With r2SCAN, we obtain for K₄NaF₅ (space group R3̄m) a 3p orbital population per K atom (occupied states) of 6.0, a band center ε_3p − E_VBM of occupied K states of -9.72 eV, a 2p orbital population per F atom (occupied states) of 5.8 and a band center ε_2p − E_VBM of occupied F states of -0.41 eV.
With r2SCAN, we obtain for BaLaAg₄ (space group Pmmm) a 4d orbital population per Ag atom (occupied states) of 9.8 and an Ag 4d-band center vs. EF (occupied states) of -5.00 eV.
With r2SCAN, we obtain for CoTi₂Te₄ (space group C2/m) a 3d orbital population per Co atom (occupied states) of 7.9, a Co 3d-band center vs. EF (occupied states) of -1.83 eV, a 3d orbital population per Ti atom (occupied states) of 2.9, a Ti 3d-band center vs. EF (occupied states) of -2.09 eV, a 5s orbital population per Te atom (occupied states) of 1.8 and a Te 5s-band center vs. EF (occupied states) of -11.62 eV.
With r2SCAN, we obtain for RhIrPt6 (space group P4/mmm) a 4d orbital population per Rh atom (occupied states) of 8.2, a Rh 4d-band center vs. EF (occupied states) of -2.56 eV, a 5d orbital population per Ir atom (occupied states) of 7.9, an Ir 5d-band center vs. EF (occupied states) of -3.23 eV, a 5d orbital population per Pt atom (occupied states) of 8.9 and a Pt 5d-band center vs. EF (occupied states) of -3.72 eV.